Task: estimate the r2SCAN result for ZnMnSe2 (R3m).
Answer: mean Bader charge (Zn) 0.84 e, mean Bader charge (Mn) 1.12 e and mean Bader charge (Se) -0.98 e

Q: What does r2SCAN give for NaIr3B2 (P6/mmm)?
A: The mean Bader charge (Na) is 0.83 e, the mean Bader charge (Ir) is -0.35 e and the mean Bader charge (B) is 0.11 e.

Task: estimate the r2SCAN result for ScTa2Pt9 (P4/mmm).
Answer: mean Bader charge (Sc) 1.73 e, mean Bader charge (Ta) 1.83 e and mean Bader charge (Pt) -0.60 e

Task: estimate the r2SCAN result for rock-salt lanthanum nitride (Fm-3m).
Answer: mean Bader charge (La) 1.81 e and mean Bader charge (N) -1.81 e

Task: estimate the r2SCAN+rVV10 result for KNaAuP (P21/m).
Answer: mean Bader charge (K) 0.75 e, mean Bader charge (Na) 0.82 e, mean Bader charge (Au) -0.50 e and mean Bader charge (P) -1.07 e

Task: estimate the r2SCAN+U result for BiFeSbO6 (P-3).
Answer: mean Bader charge (Bi) 2.35 e, mean Bader charge (Fe) 1.94 e, mean Bader charge (Sb) 3.06 e and mean Bader charge (O) -1.22 e

Q: What does r2SCAN+rVV10 give for DySb (dysprosium antimonide) (Pm-3m)?
A: The mean Bader charge (Dy) is 1.50 e and the mean Bader charge (Sb) is -1.50 e.

Task: estimate the r2SCAN result for NaLiSi2O5·2H2O (C2/c).
Answer: mean Bader charge (Na) 0.90 e, mean Bader charge (Li) 0.90 e, mean Bader charge (H) 0.61 e, mean Bader charge (Si) 3.33 e and mean Bader charge (O) -1.56 e

Task: estimate the r2SCAN result for Sc2RhPd (P4/mmm).
Answer: mean Bader charge (Sc) 1.59 e, mean Bader charge (Rh) -1.68 e and mean Bader charge (Pd) -1.50 e

Task: estimate the r2SCAN result for Ti5Fe6Al (Immm).
Answer: mean Bader charge (Ti) 1.30 e, mean Bader charge (Fe) -1.36 e and mean Bader charge (Al) 1.67 e

Task: estimate the r2SCAN result for Mg3Cu2 (R-3).
Answer: mean Bader charge (Mg) 1.44 e and mean Bader charge (Cu) -2.16 e

Task: estimate the r2SCAN+rVV10 result for Sr4La2Sb3O2 (I4/mmm).
Answer: mean Bader charge (Sr) 1.40 e, mean Bader charge (La) 1.64 e, mean Bader charge (Sb) -1.98 e and mean Bader charge (O) -1.47 e

Task: estimate the r2SCAN+rVV10 result for Eu3Si2As4 (P21/c).
Answer: mean Bader charge (Eu) 1.38 e, mean Bader charge (Si) 0.79 e and mean Bader charge (As) -1.43 e

Q: What does r2SCAN+rVV10 give for RbNbH2Cl8 (P-1)?
A: The mean Bader charge (Rb) is 0.90 e, the mean Bader charge (Nb) is 2.47 e, the mean Bader charge (H) is 0.37 e and the mean Bader charge (Cl) is -0.51 e.

Task: estimate the r2SCAN result for Ca2SnGe (Amm2).
Answer: mean Bader charge (Ca) 1.35 e, mean Bader charge (Sn) -1.26 e and mean Bader charge (Ge) -1.45 e

Task: estimate the r2SCAN+rVV10 result for RbGdMnTe3 (Cmcm).
Answer: mean Bader charge (Rb) 0.80 e, mean Bader charge (Gd) 1.75 e, mean Bader charge (Mn) 0.88 e and mean Bader charge (Te) -1.14 e